Calculated properties

ordered BiSeI0.75Cl0.25 [Cm] by rVV10 => formation energy -0.63 eV/atom
PdCuSb2 [P-3m1] by r2SCAN => formation energy -0.21 eV/atom
Cs5F4Cl [C2/m] by LDA => formation energy -2.96 eV/atom
BaRhPO6 [P312] by HSE06 => formation energy -1.77 eV/atom